Simulation summary

crystal, symmetry, case, functional, remark, result
yttrium gallium selenide (Y3GaSe2), Immm, -, vdW-DF-C09, -, density of states within about 0.2 eV of the Fermi level 0.235 states/eV per atom
Sc-Ti-Cd compound Sc4TiCd5, P4/mmm, +1% biaxial strain in the (110) plane, HISS, -, density of states within about 0.2 eV of the Fermi level 0.472 states/eV per atom; spin polarisation near the Fermi level -6.11 %; largest spin moment on one atom 1.253 μB
SnC, Imm2, -, DFT-LDA, -, density of states within about 0.2 eV of the Fermi level 0.242 states/eV per atom
manganese germanide (Mn5Ge), R32, -, optB88-vdW, not the ground state, density of states within about 0.2 eV of the Fermi level 1.437 states/eV per atom; spin polarisation near the Fermi level 7.49 %; largest spin moment on one atom 1.124 μB
Sc-Ru-Zn compound ScRuZn5, P4/mmm, on the lattice of ScRuAl5, LAK, -, density of states within about 0.2 eV of the Fermi level 0.620 states/eV per atom
ScPt6Ag, P4/mmm, "+1.6% biaxial strain in the (001) plane, other dimensions held", DFT-LDA, -, "density of states within about 0.2 eV of the Fermi level 1.005 states/eV per atom; energy relative to the unstrained cell 12.75 meV/atom; mean in-plane stress, positive in tension 8.040 GPa"
InAl2, P-3m1, -1% biaxial strain in the (0001) plane, r²SCAN, -, "density of states within about 0.2 eV of the Fermi level 0.401 states/eV per atom; mean Fermi velocity 13.42 10⁵ m/s; energy relative to the unstrained cell 1.401 meV/atom; mean in-plane stress, positive in tension -1.493 GPa"
Fe-Pb compound Fe5Pb, Cmmm, -, SCAN+rVV10, -, density of states within about 0.2 eV of the Fermi level 0.648 states/eV per atom; spin polarisation near the Fermi level -48.24 %; largest spin moment on one atom 2.884 μB
Fe-Pd-Ni compound FePdNi, Imm2, -, DFT-LDA, -, density of states within about 0.2 eV of the Fermi level 0.746 states/eV per atom; mean Fermi velocity 3.653 10⁵ m/s; spin polarisation near the Fermi level -56.57 %; largest spin moment on one atom 2.782 μB
SrBi2S6, P-31m, -, DFT-LDA, -, density of states within about 0.2 eV of the Fermi level 0.412 states/eV per atom
Ba-Zn-Pb compound BaZnPb2, I4/mmm, "+1.5% uniaxial strain along [110], other dimensions held", SOGGA11, -, "density of states within about 0.2 eV of the Fermi level 0.497 states/eV per atom; energy relative to the unstrained cell 0.237 meV/atom; uniaxial stress, positive in tension 0.714 GPa"
Mg-Ce-Pt-Cu compound Mg4Ce2PtCu, Amm2, -, PBEsol+SOC, -, "density of states within about 0.2 eV of the Fermi level 2.453 states/eV per atom; largest spin moment on one atom 0.662 μB; largest orbital moment on one atom, in size 0.804 μB"
Hg2Pt2Ga, P4/mbm, -, GGA-PBEsol, -, density of states within about 0.2 eV of the Fermi level 0.358 states/eV per atom; energy relative to the Immm structure 46.82 meV/atom
VSiC2, R3m, -, r²SCAN, -, density of states within about 0.2 eV of the Fermi level 0.488 states/eV per atom; mean Fermi velocity 2.654 10⁵ m/s
gadolinium carbide (Gd2C), R-3m, -, PBEsol+SOC, -, "density of states within about 0.2 eV of the Fermi level 0.704 states/eV per atom; largest spin moment on one atom 6.936 μB; largest orbital moment on one atom, in size 0.007 μB"
niobium oxide (NbO), P4/nmm, -, GGA-PBEsol, -, density of states within about 0.2 eV of the Fermi level 0.706 states/eV per atom; mean Fermi velocity 3.492 10⁵ m/s
Pd-Co-In compound PdCoIn4, P4/mmm, -, r²SCAN, -, density of states within about 0.2 eV of the Fermi level 0.576 states/eV per atom
titanium vanadium carbide (TiV3C3), R3m, -, GAM, -, density of states within about 0.2 eV of the Fermi level 0.708 states/eV per atom
Cs2IrCl4IBr, I4mm, -, r²SCAN, -, density of states within about 0.2 eV of the Fermi level 0.632 states/eV per atom; spin polarisation near the Fermi level -92.13 %; largest spin moment on one atom 0.580 μB
Y5SbBi4, I4/m, -, GGA-PBEsol, -, density of states within about 0.2 eV of the Fermi level 0.159 states/eV per atom
Ti-Rh compound Ti2Rh, I4/mmm, at 2.5 GPa, r²SCAN+SOC, -, density of states within about 0.2 eV of the Fermi level 0.410 states/eV per atom; mean Fermi velocity 4.554 10⁵ m/s
Li-Mg-Pt-Pb compound LiMgPtPb, F-43m, -, r²SCAN, -, density of states within about 0.2 eV of the Fermi level 0.261 states/eV per atom; mean Fermi velocity 9.887 10⁵ m/s; shear modulus (Hill average) 30.31 GPa; Young's modulus (Hill average) 80.88 GPa; elastic constant C11 98.81 GPa; elastic constant C12 72.53 GPa
MnP-type MoAs, Pnma, +4.5% shear strain between [001] and [010], WC, -, density of states within about 0.2 eV of the Fermi level 0.607 states/eV per atom
Ca4CdSn2, R-3m, on the lattice of Ca4ZnSn2, GGA-PBEsol, -, density of states within about 0.2 eV of the Fermi level 0.224 states/eV per atom
Hf4AlC2As, P-6m2, on the lattice of Hf4SnC2As, r²SCAN, -, density of states within about 0.2 eV of the Fermi level 0.388 states/eV per atom
Cr3Si-type Mo3Pt, -, at 10 GPa, r²SCAN, -, density of states within about 0.2 eV of the Fermi level 0.969 states/eV per atom
Sc2FeRu3C2P2, Cm, -, DFT-LDA, -, density of states within about 0.2 eV of the Fermi level 0.403 states/eV per atom
Fe-Pd-Ag compound FePd3Ag, Cmcm, -, HSE, -, density of states within about 0.2 eV of the Fermi level 0.305 states/eV per atom; spin polarisation near the Fermi level -38.23 %; largest spin moment on one atom 3.783 μB
scandium manganese silver carbide (Sc2MnAgC), P4/mmm, -, HSE03, not the ground state, density of states within about 0.2 eV of the Fermi level 0.301 states/eV per atom; spin polarisation near the Fermi level 32.34 %; largest spin moment on one atom 3.226 μB
Sc-Rh-Au-Sn compound ScRhAuSn, I-4m2, -, WC, -, density of states within about 0.2 eV of the Fermi level 0.601 states/eV per atom; mean Fermi velocity 3.671 10⁵ m/s
Ag-Al compound Ag7Al2, P-3m1, -, GGA-PBEsol, -, density of states within about 0.2 eV of the Fermi level 0.278 states/eV per atom
La-Lu-Bi compound LaLuBi2, P4/mmm, -, DFT-LDA, -, density of states within about 0.2 eV of the Fermi level 0.139 states/eV per atom